DFT results

rev-vdW-DF2 run on elementary step MoO2Cl2* → MoOCl2* + O* on O-covered Mo(110) with 6.2 preadsorbed O atoms per nm², 1.12 nm² cell (remark: the layer rearranges into a higher form than its reference, and a lower one may exist) finished: breaking Mo-O bond distance at the TS = 2.63 Å, TS imaginary mode frequency with a frozen slab (absolute value) = 76 cm^-1, net adsorbate charge at the transition state from Bader analysis = -2.13 e, zero-point energy correction to the forward activation energy = -0.02 eV
r2SCAN+rVV10//rev-vdW-DF2 run on the reaction Al(CH3CH(CH2)CH3)Cl* → Al(CH3CH(CH2)CH3)* + Cl* on Al-terminated RuAl(100) (remark: this method puts whole depositions too far uphill) finished: reaction energy at infinite separation of the adsorbed species = 0.67 eV
ωB97X-D3(BJ) run on the product complex of the gas-phase ligand exchange Cu(acac)2 + SiH2Cl2 → CuH(acac) + SiHCl2OC(CH3)(CHC(CH3)(O)), doublet; acac: acetylacetonate finished: fragment spin population of reactant 1 = 0.76
rev-vdW-DF2 on r2SCAN+rVV10 geometries run on amorphous hydrogenated silicon nitride (SiN:H) with 20 atomic percent hydrogen (simulation cell Si44N62H26), one Kr atom (remark: not checked against measurements; the glass is a bond-switching model) finished: median over 5 cells of the minimum solution energy (relative to the free gas, negative if bound) = 0.53 eV
PBE0-D3(BJ)//ωB97X-D3(BJ) run on gas-phase ion-pair formation e⁻ + AlMe2(CH2Ph) → AlMe(CH2Ph)⁺ (rearranged) + CH3⁻ + e⁻ (remark: not checked against measurements) finished: thermodynamic threshold (T = 0 K) = 9.23 eV
HSE06 on r2SCAN geometries run on amorphous In-Ga-Zn-O (In:Ga:Zn = 2:1:1), O atom (bonded to 3 In and 1 Ga; to 2 In, 1 Ga and 1 Zn without the defect; 2.55 Å from the defect) at an O vacancy holding two H (charge 0; as two H on metals; the missing O was bonded to 3 In and 1 Zn; nearest metals In at 2.0 Å, In at 2.2 Å, In at 2.3 Å, Zn at 3.1 Å and Ga at 3.6 Å) (remark: such values missed their lab check; a learned potential made the glass) finished: ¹⁷O NMR quadrupolar coupling parameter C_Q = 2.52 MHz
PBE0-D3(BJ)//ωB97X-D3(BJ) run on gas-phase ligand exchange NbH3Cp2 + Al(CH3)3 → NbH2(CH3)Cp2 + AlH(CH3)2 (remark: not checked against measurements) finished: enthalpy barrier at 298 K with respect to the free reactants on the singlet potential energy surface = 101.4 kJ mol⁻¹
ωB97M-V//PBE0-D3(BJ) run on the gas-phase reaction Sc(SiMe3)Cl2 → ScCl2 + SiMe3 (remark: not checked against measurements) finished: bond dissociation enthalpy (BDE) at 298 K = 213.5 kJ mol⁻¹, reaction Gibbs energy, Δ_rG, at T = 298 K and p = 1 bar = 168 kJ mol⁻¹, reaction Gibbs energy, Δ_rG, at T = 500 K and p = 1 bar = 134 kJ mol⁻¹, reaction Gibbs energy, Δ_rG, at T = 700 K and p = 1 bar = 101 kJ mol⁻¹
harmonic transition-state theory on r2SCAN+rVV10//rev-vdW-DF2 run on the reaction Ni(acac)2* + H* → Ni(acac)* + Hacac* on Al/Ni-terminated NiAl(110), Hacac: acetylacetone (enol), acac: acetylacetonate (remark: the same calculation in rev-vdW-DF2 missed its lab check on barriers; only an estimate, as no saddle converged) finished: log10 of the forward rate constant in site⁻¹ s⁻¹ at 200 °C and unit coverages = -4.4, log10 of the forward rate constant in site⁻¹ s⁻¹ at 300 °C and unit coverages = -1.4, log10 of the forward rate constant in site⁻¹ s⁻¹ at 400 °C and unit coverages = 0.6, log10 of the reverse rate constant in s⁻¹ at 300 °C, per site at unit coverages = 6.1
DD-PBE0 on HSE06 geometries run on indium phosphide, In monovacancy, charge -1, spin 1, about C2v symmetry, nucleus: In with 4 P at 2.55 to 2.57 Å, 2.56 Å from the atom with the most spin, mean of 6 alike (remark: a lower, rearranged state exists; the ground state is unsure; the isotropic part lacks core polarization) finished: ¹¹⁵In isotropic hyperfine constant = -44.1 MHz, ¹¹⁵In dipolar hyperfine coupling T (A∥ = A_iso + 2T) = 1.49 MHz
HSE06 ΔSCF on r2SCAN geometries run on beta-silicon nitride, Si-on-N antisite next to a substitutional C impurity at the N site, charge 0, on the N site with 3 Si at 1.73 Å, atom: Si with 1 C at 1.93 Å and 3 Si at 2.17 Å, part of the defect (remark: such values missed their lab check; the frozen core may make Si's shifts 10 to 20% too large) finished: change in silicon 2p binding energy from its perfect-crystal value = -3.66 eV
DFT (LDA) run on La,F-codoped polar orthorhombic Hf0.5Zr0.5O2 (Pca2₁) with La on 6.25% of cation sites and F on 3.12% of anion sites, stress-free, one quasi-random Hf15Zr15La2O62F2 cell finished: mean static dielectric constant at fixed strain = 23.4, ε_a at fixed strain (static, long axis) = 20.2, static relative permittivity ε_r along the b axis at constant strain = 25.4, static dielectric tensor component ε_33 at fixed strain, with 3 along the polar axis c = 24.7
scalar-relativistic r2SCAN run on an isolated pair of neutral Ru and Ir atoms, lowest electronic state found, head-on collision, by centre-of-mass energy (remark: not checked against measurements; lacks spin-orbit coupling, which matters here) finished: r_min at 1 eV = 1.740 Å, r_min at 3 eV = 1.679 Å, r_min at 10 eV = 1.552 Å, r_min at 30 eV = 1.387 Å, r_min at 100 eV = 1.170 Å
CCSD(T)//ωB97X-D3(BJ) run on gas-phase ion-pair formation e⁻ + GeMe3(vinyl) → GeMe3⁺ + C2H3⁻ + e⁻ (remark: not checked against measurements) finished: thermodynamic threshold (T = 0 K) = 9.50 eV
r2SCAN+rVV10 run on a 7-layer stack of BN in Ab Bc Ca Ab Bc Ca Ab stacking, sites lettered from the bottom, anions in capitals (remark: not checked against measurements) finished: mean on-site electrostatic potential of layer 5 with respect to that of layer 4 (layers labeled from the bottom) = 124.9 mV, electron transfer into layer 5 from the underlying layer 4 = -3.24 ×10¹² cm⁻², mean on-site electrostatic potential of layer 6 with respect to that of layer 5 (layers labeled from the bottom) = 122.1 mV, electron transfer into layer 6 from the underlying layer 5 = -3.21 ×10¹² cm⁻², mean on-site electrostatic potential of layer 7 with respect to that of layer 6 (layers labeled from the bottom) = 93.6 mV, electron transfer into layer 7 from the underlying layer 6 = -2.95 ×10¹² cm⁻²
scalar-relativistic r2SCAN run on an isolated pair of neutral N and La atoms, lowest electronic state found, relative to the separate atoms (remark: not checked against measurements) finished: interatomic potential at 0.5 Å = 775.3 eV, interatomic potential at 0.6 Å = 440.4 eV, interatomic potential at 0.7 Å = 266.3 eV
PBEsol + harmonic transition-state theory on rescaled r2SCAN geometries and vibrations run on AuAl2 [Fm-3m], O migration by the interstitial mechanism (remark: not checked against measurements) finished: base-10 logarithm of the diffusivity D (m²/s) at 100 °C = -9.2, base-10 logarithm of the diffusivity D (m²/s) at 400 °C = -8.3, base-10 logarithm of the diffusivity D (m²/s) at 800 °C = -7.9, activation energy for diffusion from the Arrhenius slope at 400 °C = 0.15 eV, log10 of the diffusion pre-exponential factor D_0 (m²/s) at 400 °C = -7.2
PBEsol + transition-state theory with r2SCAN vibrations run on palladium silicide [P-62m, No. 189], Si monovacancy (remark: the same calculation in r2SCAN missed its lab check on diffusion in compounds; the vibrations may not be converged with the k-points; a lower path may exist; the crystal distorts easily, so it may depend on the cell; may be far off, as the crystal is nearly unstable) finished: log10 D_defect (cm²/s) at 300 °C, in-plane (⊥ c) = -20.7
harmonic transition-state theory on optB88-vdW//rev-vdW-DF2 run on reaction Ir(acac)(CO)* → Ir(CO)* + acac* on Si-terminated IrSi(011) (axes b < a < c), acac: acetylacetonate (remark: the same calculation in rev-vdW-DF2 missed its lab check on barriers; the barrier may be far too high, as the path may not begin at the reactant's lowest pose) finished: log₁₀ of the forward rate constant k_f (s⁻¹) at 200 °C = -0.2, log₁₀ of the forward rate constant k_f (s⁻¹) at 300 °C = 2.4, log₁₀ of the forward rate constant k_f (s⁻¹) at 400 °C = 4.2, log10 of the reverse rate constant in s⁻¹ at 300 °C, per site at unit coverages = 4.0
transition-state theory on r2SCAN+rVV10 run on amorphous Al2O3 with 7.2 OH per nm², reaction O-H* + HfCp2Cl2 → O-Hf(C5H5)Cl2* + CpH (HfCp2Cl2 = dichlorobis(cyclopentadienyl)hafnium), 1.11 nm² cell, gas at 10 Pa (remark: this method missed its lab check on sticking probabilities; one patch of a glass that a learned potential made; the slab has a lower form; with estimated vibrations) finished: log10 of the first-order pre-exponential factor for reaction of the adsorbed species in s⁻¹ at 250 °C = 12.4, log10 of the forward rate constant from the adsorbed state (s⁻¹) at 250 °C = 3.9
DFT-r2SCAN run on cubic SiC (3C, F-43m) doped with 4.5×10²⁰ cm⁻³ Bi (0.926% of the Si sites), periodic array of neutral dopants, at the undoped r2SCAN lattice, no spin-orbit coupling (remark: the same calculation in HSE06 missed its lab check) finished: Fermi level position with respect to the valence band edge (E_F − E_v) = 2.025 eV, optical m* for n-type carriers = 0.329 m₀, plasma energy E_p without background dielectric screening = 1.37 eV
HSE06 on r2SCAN+rVV10 geometries run on vacuum-separated HfO2 (001) slab containing 6 cation planes and constructed from the non-centrosymmetric orthorhombic structure (space group Pca2_1), polar axis c, with 1 H2O taken up on each face per 26 Å² cell, faces named by its polarization as cut (remark: not checked against measurements; the film left that phase as it relaxed, and what it became depends on the search) finished: surface excess energy per unit area relative to the parent crystal and gaseous H2O at 0 K, averaged over both sides = 0.675 J/m^2, E_rel w.r.t. monoclinic P21/c bulk and H2O(g) at 0 K = 256.5 meV per cation
HSE06 on r2SCAN geometries run on amorphous In-Ga-Zn-O (In:Ga:Zn = 1:2:1), O atom (bonded to 1 In and 3 Zn at 1.94 to 2.37 Å), defect-free, quenched sample 2 (remark: such values missed their lab check; a learned potential made the glass) finished: ¹⁷O NMR quadrupolar coupling parameter C_Q = -3.07 MHz
DFT-r2SCAN run on SiGe:Bi (F-43m, N_Bi = 8.7×10²⁰ cm⁻³, 3.7% of Si sites), ordered alloy, periodic array of neutral dopants, at the undoped r2SCAN lattice, no spin-orbit coupling (remark: the same calculation in HSE06 missed its lab check) finished: optical m* for n-type carriers = 0.391 m₀, plasma energy E_p without background dielectric screening = 1.75 eV
rev-vdW-DF2//r2SCAN+rVV10 run on Si2H6 adsorbate on 4H-SiC(0001) with a complete Si–OH termination layer, coverage 1.02 per nm², intact (remark: not checked against measurements; an idealized termination) finished: adsorption energy, negative when adsorption is favourable = -0.26 eV
r2SCAN+rVV10 run on m-phase ZrO2 (P21/c) containing lutetium at 6.25% and tantalum at 6.25% of all cations, stress-free, one quasi-random Zr28Lu2Ta2O64 cell finished: effective number of nearest neighbors of O = 3.4, mean interatomic distance from O to its bonded neighbors = 2.138 Å
RPBE//rev-vdW-DF2 run on CH2CH* → CH2C* + H* on Si-terminated TiSi(210) (b < c < a) (remark: not checked against measurements) finished: reaction energy at infinite separation of the adsorbed species = 0.37 eV
DFT-r2SCAN run on amorphous indium-gallium oxide (1:1 In:Ga), H atom (neighbours Ga at 1.55 Å (which has 3 O), In at 1.92 Å (4 O); nearest O at 2.26 and 2.44 Å) at interstitial H (charge -1; as H on metal; nearest metals Ga at 1.5 Å, In at 1.9 Å, In at 3.1 Å, Ga at 3.2 Å and Ga at 3.2 Å) (remark: such values missed their lab check, which had only other elements; a learned potential made the glass; usually not the lowest form at this charge) finished: ²H quadrupole coupling C_Q (eQV_zz/h) = 0.105 MHz, electric field gradient asymmetry parameter = 0.13
harmonic transition-state theory on optB88-vdW//rev-vdW-DF2 run on chlorine transfer from adsorbed Al(N(CH3)2)Cl to the Al-terminated Al3Ti(110) surface leaving adsorbed Al(N(CH3)2) (remark: the same calculation in rev-vdW-DF2 missed its lab check on barriers) finished: log₁₀ of the forward rate constant k_f (s⁻¹) at 200 °C = 3.4, log₁₀ of the forward rate constant k_f (s⁻¹) at 300 °C = 5.1, log₁₀ of the forward rate constant k_f (s⁻¹) at 400 °C = 6.3, log10 of the reverse rate constant in s⁻¹ at 300 °C, per site at unit coverages = 13.1
r2SCAN ΔSCF on r2SCAN+rVV10 geometries run on Ir(111) surface with a 1/4 ML (2×2) oxygen overlayer in fcc hollow sites, Si atom (in C6H19N3Si; bonded to 3 N, and to O of the surface) of reacted SiH(NMe2)3 (rearranged), coverage 0.98 per nm² (remark: not checked against measurements; other products may be lower) finished: initial-state part of the Si 2p3/2 shift (relative to Si bonded to H and 3 N in gaseous SiH(NMe2)3, after adding the adsorbate-free surface's work function) = 3.32 eV
ωB97M-V//ωB97X-D3(BJ) run on the gas-phase silylation MoH2Cp2 + SiH4 → MoH2(SiH3)Cp + CpH finished: ratio of the Eckart tunneling-corrected to the uncorrected rate constant at 100 °C (highest TS, singlet pathway) = 1, ratio of the Eckart tunneling-corrected to the uncorrected rate constant at 200 °C (highest TS, singlet pathway) = 1, ratio of the Eckart tunneling-corrected to the uncorrected rate constant at 300 °C (highest TS, singlet pathway) = 1, ratio of the Eckart tunneling-corrected to the uncorrected rate constant at 400 °C (highest TS, singlet pathway) = 1
ωB97M-V/C-PCM//B3LYP-D4 run on Si–O bond scission in Si(OH)3-OSiF3, a molecular model of SiO2, via acidic hydrolysis with H3O⁺ in water, 3 further explicit waters, etchant at 1 mol/L, associative path (remark: this method missed its lab check; the change with temperature is unreliable; probably too high, as the hydronium must stay beside the bond) finished: per-bond log10 TST rate (rate in s⁻¹) for 1 M etchant at T = 80 °C = -1.2, per-bond log10 TST rate (rate in s⁻¹) for 1 M etchant at T = 160 °C = -0.3